formula & case & theory & remark & result \\
\hline
amorphous SiO2 with 4.1 F per nm² & ligand transfer F* + AlCl2(CH3) → Cl* + AlFCl(CH3), which hands Cl to a top Si atom (originally bonded to 3 O and 1 F), 1.45 nm² cell & HSE06-D3(BJ)//r2SCAN+rVV10 & not checked against measurements; one patch of a glass that a learned potential made; the surface is metastable, as it has a lower form & reactant adsorption energy before reaction (negative means binding) -0.90 eV; energy change of reaction, separated reactants to products after desorption 0.30 eV; energy of the adsorbed products relative to the separated reactants, before desorption -0.74 eV; ΔE$_{des}$ of the gaseous product 1.04 eV \\
CoCl2(10-14) & ligand transfer Cl* + CF3COOH → CF3COO* + HCl, which hands CF3COO to a top Co atom (originally bonded to 5 Cl), 1.49 nm² cell & RPBE//r2SCAN+rVV10 & not checked against measurements & reactant adsorption energy before reaction (negative means binding) -0.16 eV; energy change of reaction, separated reactants to products after desorption 0.46 eV; energy of the adsorbed products relative to the separated reactants, before desorption 0.76 eV; ΔE$_{des}$ of the gaseous product -0.30 eV; energy of reaction from isolated reactants to desorbed products, with the surface in its most stable structure found 0.86 eV \\
Si(100)-2×1 with the dangling bond of every dimer atom saturated by one H & etch step (*Si)2(*SiH)Si• + HCl(g) → (*Si)2(*SiH)SiCl + H(g) (the dangling bond taking Cl from HCl), 1.18 nm² surface cell & HSE06-D3(BJ)//r2SCAN+rVV10 with a ωB97M-V cluster correction & not checked against measurements & E$_{ads}$ of the reactant (negative if bound) -0.18 eV; ΣE(isolated products) − ΣE(isolated reactants) 0.24 eV; reaction energy ΔE$_{r}$ (free reactants to adsorbed products, desorption excluded) 0.27 eV; desorption energy E$_{des}$ of the volatile product -0.04 eV \\
beta-ZrF$_{4}$ ($\bar{1}$11) & ligand transfer F* + AlH(CH3)2 → H* + AlF(CH3)2, which hands H to a top Zr atom (originally bonded to 6 F), 1.80 nm² surface cell & RPBE//r2SCAN+rVV10 & not checked against measurements & reactant adsorption energy before reaction (negative means binding) -0.38 eV; energy change of reaction, separated reactants to products after desorption 0.57 eV; energy of the adsorbed products relative to the separated reactants, before desorption -0.13 eV; ΔE$_{des}$ of the gaseous product 0.70 eV; energy of reaction from isolated reactants to desorbed products, with the surface in its most stable structure found 0.21 eV \\
pristine Cu(111) surface & reaction Pt(MeCp)Me3 → Pt(MeCp)Me2* + Me* (dissociative adsorption), 0.88 nm² surface cell & r2SCAN+rVV10 & not checked against measurements & reactant adsorption energy (negative if bound) -1.01 eV; reaction energy relative to the separated reactants, product at the best site found -1.36 eV \\
Ge(100)-2×1 with the dangling bond of every dimer atom saturated by one H & etch step (*Ge)2(*GeH)GeBr + H2O(g) → (*Ge)2GeBr(OH) + *GeH2 (H2O breaking the Ge-Ge dimer bond), 1.28 nm² surface cell & r2SCAN+rVV10 & not checked against measurements & E$_{ads}$ of the reactant (negative if bound) -0.30 eV; product energy minus the sum of the isolated reactant energies -0.03 eV \\
clean (111) facet of Cu$_{2}$O & etch step SF4(g) → F (on 1 Cu) + SF3 (on 1 O), with the surface's Cu-Cu, Cu-Cu, Cu-Cu, Cu-Cu and Cu-Cu formed, and Cu-Cu, Cu-Cu, Cu-Cu, Cu-Cu and Cu-Cu parted (SF4 breaking its S-F bond), 1.24 nm² surface cell & HSE06-D3(BJ)//r2SCAN+rVV10 & not checked against measurements; the reference surface relaxed to a lower form; the surface is metastable, as it has a lower form & E$_{ads}$ of the reactant (negative if bound) -0.66 eV; product energy minus the sum of the isolated reactant energies -0.90 eV \\
hydroxylated β-Ga$_{2}$O$_{3}$(010) with a terminal-OH coverage of 5.8 per nm² and a bridging-OH coverage of 5.8 per nm² & reaction O-InEt2* + H2O → O-InEt(OH)* + C2H6 (co-reactant's ligand exchange; following O-H* + InEt3 → O-InEt2* + C2H6; the grafted In is bonded to one O and two OH of the surface), 1.37 nm² surface cell & ωB97M-V//r2SCAN+rVV10 & not checked against measurements & reactant adsorption energy (negative if bound) -0.73 eV; energy change on going from the separated reactants to the separated products -0.93 eV; reaction energy from separated reactants to separated products, best site found -1.72 eV; E(adsorbed products) − E(separated reactants), before desorption -1.28 eV; energy of desorption of the gaseous product 0.34 eV \\
hydrogen-terminated diamond (001) (2×1) surface & reaction NH2(g) + H* → NH3(g) (abstraction by a radical) at a surface C atom, 1.01 nm² surface cell & RPBE//r2SCAN+rVV10 & not checked against measurements & reactant adsorption energy (negative if bound) 0.03 eV; energy change on going from the separated reactants to the separated products -0.32 eV; E(adsorbed products) − E(separated reactants), before desorption -0.31 eV; energy of desorption of the gaseous product -0.01 eV \\
amorphous Al2O3 with 7.2 F per nm² & ligand transfer F* + GeCl4 → Cl* + GeFCl3, which hands Cl to a top Al atom (originally bonded to 2 O and 2 F), 1.11 nm² cell & r2SCAN+rVV10 & not checked against measurements; one patch of a glass that a learned potential made; the surface is metastable, as it has a lower form & reactant adsorption energy before reaction (negative means binding) -0.60 eV; energy change of reaction, separated reactants to products after desorption 0.31 eV; energy of the adsorbed products relative to the separated reactants, before desorption -0.07 eV; ΔE$_{des}$ of the gaseous product 0.38 eV \\
rutile SnO$_{2}$(110), hydroxylated with 4.7 terminal OH/nm² and 4.7 bridging OH/nm² & reaction O-ZnMe* + H2O → O-Zn(OH)* + CH4 (co-reactant's ligand exchange; following O-H* + ZnMe2 → O-ZnMe* + CH4; the grafted Zn is bonded to one O and one OH of the surface), 1.29 nm² surface cell & RPBE//r2SCAN+rVV10 & not checked against measurements; sensitive to the slab's thickness & reactant adsorption energy (negative if bound) -0.25 eV; reaction energy from separated reactants to separated products, best site found -0.26 eV \\
LaF$_{3}$(0001) & ligand transfer F* + BCl3 → Cl* + BFCl2, which hands Cl to a top La atom (originally bonded to 9 F; already with 2 Cl in place of as many F), 1.33 nm² surface cell & r2SCAN+rVV10 & not checked against measurements; other bonds change too & reactant adsorption energy before reaction (negative means binding) -1.23 eV; energy change of reaction, separated reactants to products after desorption -0.72 eV; energy of the adsorbed products relative to the separated reactants, before desorption -1.16 eV; ΔE$_{des}$ of the gaseous product 0.44 eV \\
(0001) surface of β-Si$_{3}$N$_{4}$ covered with NH$_{2}$ (6.0 nm⁻²) and NH (6.0 nm⁻²) & reaction N-H* + Cu(hfac)(vtms) → N-Cu(vtms)* + Hhfac (first ligand exchange; vtms = vinyltrimethylsilane), 1.50 nm² supercell & HSE06-D3(BJ)//r2SCAN+rVV10 & not checked against measurements & E$_{ads}$ before reaction (negative = bound) -1.38 eV; final-state energy with the by-product desorbed, referenced to the isolated reactants 1.11 eV; overall reaction energy at the most favourable site found (isolated reactants → isolated products) 0.75 eV; energy of reaction with all products still adsorbed, relative to the isolated reactants 0.56 eV; volatile by-product desorption energy 0.56 eV \\
clean GaAs(001) with the c(4×4)β reconstruction & reaction Sb(CH3)3(g) → Sb(CH3)2* + CH3* (dissociative adsorption) at the two atoms of one dimer (bare As and bare As), middle dimer in its block, cell area 1.28 nm² & rev-vdW-DF2//r2SCAN+rVV10 & not checked against measurements & reactant adsorption energy (negative if bound) -0.43 eV; reaction energy relative to the separated reactants, product at the best site found -0.66 eV \\
clean GaSb (110) facet & reaction H2S(g) → SH* + H* (dissociative adsorption; SH goes to the Ga atom and H to the Sb atom) at two bonded surface atoms (bare Ga and bare Sb), 1.58 nm² surface cell & ωB97M-V//r2SCAN+rVV10 & not checked against measurements & reactant adsorption energy (negative if bound) -0.72 eV; reaction energy with the separated reactants as the zero of energy, to the product -0.79 eV \\
H-terminated GaN(000$\bar{1}$) & reaction AlCH3(g) + H* → AlH(CH3)* (insertion in a surface bond) at a surface N atom, H on 3 of every 4 surface atoms, 1.05 nm² slab cell & RPBE//r2SCAN+rVV10 & not checked against measurements & reactant adsorption energy (negative if bound) -0.92 eV; reaction energy with the separated reactants as the zero of energy, to the product -2.10 eV \\
hydroxylated monoclinic HfO2(-111), with 2.3 terminal OH, 2.3 bridging OH and 2.3 H2O per nm² & reaction O-H* + Hf(NMe2)4 → O-Hf(NMe2)3* + HNMe2 (first ligand exchange), 1.31 nm² cell & r2SCAN+rVV10 & not checked against measurements; includes a rearrangement of the surface & E$_{ads}$ before reaction (negative = bound) -1.88 eV \\
pristine Co(0001) surface & reaction Ti(NMe2)4 → Ti(NMe2)3* + NMe2* (dissociative adsorption), 0.84 nm² surface cell & r2SCAN+rVV10 & not checked against measurements & reactant adsorption energy (negative if bound) -2.29 eV; reaction energy with the separated reactants as the zero of energy, to the product -2.11 eV; reaction energy relative to the separated reactants, product at the best site found -2.31 eV \\
bare (111) surface of cubic bixbyite In$_{2}$O$_{3}$ & etch step CCl4(g) → CCl3 (near the surface, with no covalent bond to it) + Cl (on 2 In), where the CCl3 is held as a cation (CCl4 breaking its C-Cl bond), 1.78 nm² surface cell & HSE06-D3(BJ)//r2SCAN+rVV10 & not checked against measurements & E$_{ads}$ of the reactant (negative if bound) -0.86 eV; product energy minus the sum of the isolated reactant energies -0.18 eV \\
otherwise H-covered InN(0001) & reaction H2O(g) + Cl* → OH* + HCl(g) (exchange with a surface group; the molecule's H atom bonds to the surface group's Cl atom, and the rest of the molecule stays on the surface) at a surface In atom, H on three top atoms in four, a neighbouring In bears H, 1.30 nm² cell & rev-vdW-DF2//r2SCAN+rVV10 & not checked against measurements & reactant adsorption energy (negative if bound) -1.20 eV; energy change on going from the separated reactants to the separated products 0.67 eV \\
clean NiO(100) slab & etch step CF3I(g) → CF3 (near the surface, with no covalent bond to it) + I (on 2 Ni) (CF3I breaking its C-I bond), 1.38 nm² surface cell & RPBE//r2SCAN+rVV10 & not checked against measurements; no Hubbard U & reactant adsorption energy before reaction (negative means binding) 0.26 eV \\
OH-covered a-Ta$_{2}$O$_{5}$ with 4.7 OH sites per nm² & reaction O-TaCl4* + H2O → O-TaCl3(OH)* + HCl (co-reactant's ligand exchange; following O-H* + TaCl5 → O-TaCl4* + HCl; the grafted Ta is bonded to one O of the surface; one surface proton has also moved), 1.27 nm² supercell & RPBE//r2SCAN+rVV10 & not checked against measurements; one patch of a glass that a learned potential made; the reference surface relaxed to a lower form & E$_{ads}$ before reaction (negative = bound) -0.39 eV; final-state energy with the by-product desorbed, referenced to the isolated reactants 0.29 eV; overall reaction energy at the most favourable site found (isolated reactants → isolated products) 0.11 eV; energy of reaction with all products still adsorbed, relative to the isolated reactants 0.01 eV; volatile by-product desorption energy 0.28 eV \\
hydroxylated (0001) surface of hexagonal La$_{2}$O$_{3}$ with 10.0 OH groups per nm² & reaction OH* + NH3 → NH2* + H2O (surface group's replacement), 1.20 nm² surface cell & HSE06-D3(BJ)//r2SCAN+rVV10 & not checked against measurements & reactant adsorption energy (negative if bound) -0.60 eV; reaction energy from separated reactants to separated products, best site found 0.82 eV \\
MgCl2(10-14) & ligand transfer Cl* + Hacnac → acnac* + HCl (acnac = 4-iminopent-2-en-2-olate), which hands acnac to a top Mg atom (originally bonded to 5 Cl), 1.56 nm² cell & RPBE//r2SCAN+rVV10 & not checked against measurements & reactant adsorption energy before reaction (negative means binding) -0.50 eV; energy of the adsorbed products relative to the separated reactants, before desorption 1.23 eV; energy of reaction from isolated reactants to desorbed products, with the surface in its most stable structure found 0.56 eV \\